We ran r²SCAN with HSE06's shift on amorphous Sb₄₆Te₃₉Se₁₅ (remark: a learned potential made the glass; this method failed a lab check: Tauc gap, between like materials) and found that its calculated Tauc optical gap is 0.675 eV.

We ran r²SCAN with HSE06's shift on amorphous Hf56Al24Y20 oxynitride with 17% N (remark: a learned potential made the glass) and found that its calculated Tauc optical gap is 4.192 eV and its refractive index (633 nm) is 2.099.

When amorphous Hf₀.₉₄Zr₀.₀₆O₀.₈₉₈N₀.₇₃₅ is calculated with r²SCAN with HSE06's shift (remark: a learned potential made the glass), the calculated Tauc optical gap is 3.333 eV and the refractive index (633 nm) is 2.451.

When amorphous Sb₅₅Te₄₀S₅ is calculated with r²SCAN with HSE06's shift (remark: a learned potential made the glass; this method failed a lab check: Tauc gap, between like materials), the calculated Tauc optical gap is 0.421 eV.

We ran r²SCAN with HSE06's shift on amorphous Ge₂₁As₂₆Te₄₃Se₁₀ (remark: a learned potential made the glass; this method failed a lab check: Tauc gap, between like materials) and found that its calculated Tauc optical gap is 0.744 eV.

We ran r²SCAN with HSE06's shift on amorphous Ge₃₆As₂₆Te₃₈ (remark: a learned potential made the glass; this method failed a lab check: Tauc gap, between like materials) and found that its calculated Tauc optical gap is 0.513 eV.

When amorphous Ge19Se55Te26 is calculated with r²SCAN with HSE06's shift (remark: a learned potential made the glass; this method failed a lab check: Tauc gap, between like materials), the calculated Tauc optical gap is 1.250 eV.

When amorphous Ge₃₅Sb₂₅Te₄₀ is calculated with r²SCAN with HSE06's shift (remark: a learned potential made the glass; this method failed a lab check: Tauc gap, between like materials), the calculated Tauc optical gap is 0.263 eV.